Simulation summary

V_O in amorphous In-Zn-O (In:Zn = 2:1 at. ratio), sample #2 (168 atoms), Fermi level at the CBM, relative to ½O₂ by HSE06 (relaxed in HSE06) (remark: a learned potential made the glass; not checked against measurements) → formation plus migration energy for long-range diffusion, from the lowest-energy site, charge state +2 2.27 eV
oxygen vacancy (V_O) in low-density amorphous InGaZnO₄ (ρ = 4.75 g/cm³), sample #6 (168 atoms), Fermi level at the CBM, relative to ½O₂ by HSE06 (remark: a learned potential made the glass; not checked against measurements) → formation plus migration energy for long-range diffusion, from the lowest-energy site, charge state +2 4.55 eV
oxygen vacancy in amorphous In–Ga–Zn–O (In:Ga:Zn = 1:1:2), sample #2 (162 atoms), Fermi level at the CBM, relative to ½O₂ by HSE06 (relaxed in HSE06) (remark: a learned potential made the glass; not checked against measurements) → formation plus migration energy for long-range diffusion, from the lowest-energy site, charge state +2 3.66 eV
H at an interstitial site in amorphous In-Ga oxide (In:Ga = 3:1 at. ratio), sample #8 (180 atoms), Fermi level at the CBM, relative to ½H₂ by HSE06 (remark: a learned potential made the glass; the activation energy is too high, to judge by measurements) → formation plus migration energy for long-range diffusion, from the lowest-energy site, charge state +1 -0.10 eV
oxygen vacancy in amorphous In–Ga–Zn–O (In:Ga:Zn = 5:1:6), mean over samples, EF = E_CBM, vs. ½O₂ by r²SCAN (remark: a learned potential made the glass; not checked against measurements) → formation plus migration energy for long-range diffusion, from the lowest-energy site, charge state +2 2.75 eV
H at an interstitial site in amorphous Ga-Zn oxide (Ga:Zn = 5:1 at. ratio), sample #6 (174 atoms), Fermi level at the CBM, relative to ½H₂ by HISS (remark: a learned potential made the glass; the activation energy is too high, to judge by measurements) → formation plus migration energy for long-range diffusion, from the lowest-energy site, charge state +1 1.50 eV
interstitial H in amorphous In-Ga-Zn oxide (In:Ga:Zn = 1:2:1), 171-atom sample no. 1, Fermi level at the conduction band minimum, against ½H2 by r²SCAN (remark: a learned potential made the glass; the activation energy is too high, to judge by measurements) → formation plus migration energy for long-range diffusion, from the lowest-energy site, charge state +1 0.38 eV
V_O in amorphous Ga-Zn-O (Ga:Zn = 1:1 at. ratio), sample #6 (162 atoms), Fermi level at the CBM, relative to ½O₂ by HSE06 (relaxed in HSE06) (remark: a learned potential made the glass; not checked against measurements) → formation plus migration energy for long-range diffusion, from the lowest-energy site, charge state +2 5.10 eV